First-principles data

According to r2SCAN meta-GGA, tetragonal CsCaBi (P4/nmm, tetragonal) has a misfit strain for the best symmetry-preserving match to Si(001) of 1.4 %, a minimum matching area on Si(001) within 2% lattice mismatch of 30 Å² and a misfit strain for the best simple lattice match to Si(001) of 1.4 %.
At the r²SCAN+rVV10 level, Ba8Sb4H2O (I4/mmm) shows a misfit strain for the best symmetry-preserving match to Si(001) of 4.9 %, a minimum matching area on Si(001) within 2% lattice mismatch of 133 Å² and a misfit strain for the best simple lattice match to Si(001) of 4.9 %.
At the r2SCAN meta-GGA level, tetragonal Mn2Co4BeSi (P4/mmm, tetragonal) shows a misfit strain for the best symmetry-preserving match to Si(001) of 1.2 %, a minimum matching area on Si(001) within 2% lattice mismatch of 15 Å², a misfit strain ε on Si(001) (optimal simple match with symmetry preserved) of 1.2 % and a misfit strain for the best simple lattice match to Si(001) of 1.2 %.
According to r2SCAN meta-GGA, Mn2Ni3Ge (I4/mmm) has a misfit strain for the best symmetry-preserving match to Si(001) of 1.1 %, a minimum matching area on Si(001) within 2% lattice mismatch of 15 Å², a misfit strain ε on Si(001) (optimal simple match with symmetry preserved) of 1.1 % and a misfit strain for the best simple lattice match to Si(001) of 1.1 %.
At the r2SCAN meta-GGA level, tetragonal Mn2Co13Be3Si2 (I4/mmm, tetragonal) shows a misfit strain for the best symmetry-preserving match to Si(001) of 1.0 %, a minimum matching area on Si(001) within 2% lattice mismatch of 15 Å², a misfit strain ε on Si(001) (optimal simple match with symmetry preserved) of 1.0 % and a misfit strain for the best simple lattice match to Si(001) of 1.0 %.
According to r2SCAN meta-GGA, tetragonal CsSrP (P4/nmm, tetragonal) has a misfit strain for the best symmetry-preserving match to Si(001) of 1.3 %, a minimum matching area on Si(001) within 2% lattice mismatch of 30 Å² and a misfit strain for the best simple lattice match to Si(001) of 1.3 %.
According to r2SCAN meta-GGA, tetragonal BaSr2SiO5 (I4/mcm, tetragonal) has a misfit strain for the best symmetry-preserving match to Si(001) of 10.0 %, a minimum matching area on Si(001) within 2% lattice mismatch of 163 Å², a misfit strain ε on Si(001) (optimal simple match with symmetry preserved) of 10.0 % and a misfit strain for the best simple lattice match to Si(001) of 10.0 %.
At the r2SCAN meta-GGA level, tetragonal aluminum phosphate (I-4, tetragonal) shows a misfit strain for the best symmetry-preserving match to Si(001) of 9.0 %, a minimum matching area on Si(001) within 2% lattice mismatch of 193 Å², a misfit strain ε on Si(001) (optimal simple match with symmetry preserved) of 9.0 % and a misfit strain for the best simple lattice match to Si(001) of 7.1 %.